DFT results

| formula | symmetry | system | functional | remark | net spin on all the Hf atoms [electrons] | net spin on all the O atoms [electrons] | net spin on all the Ru atoms [electrons] |
|---|---|---|---|---|---|---|---|
| monoclinic HfO$_2$ | P2$_1$/c | Ru substituting for Hf (RuHf), charge -3, spin 1/2, about C1 symmetry | DD-PBE0 on HSE06 geometries | this charge is never the stable one | -0.03 | 0.10 | 0.94 |